First-principles data

- gas-phase ion-pair formation e⁻ + Mo(OEt) → Mo⁺ + OEt⁻ + e⁻: ωB97M-V//ωB97X-D3(BJ) (remark: not checked against measurements) thermochemical threshold at 0 K 8.36 eV
- dissociative electron capture by gaseous HfOBr to give HfBr⁻ and atomic oxygen: r2SCAN-D4//ωB97X-D3(BJ) (remark: not checked against measurements) thermochemical threshold at 0 K 7.15 eV